Simulation summary

Task: estimate the r2SCAN+U result for GaVMoF6 (space group R3m, No. 160).
Answer: density 3.88 g/cm³

Task: estimate the DFT (PBE) result for Ta4Co (space group P2_13, No. 198).
Answer: density 15.38 g/cm³, energy above competing phases 99 meV/atom, cohesive energy 7.57 eV/atom and states at Fermi level 1.08 per eV per atom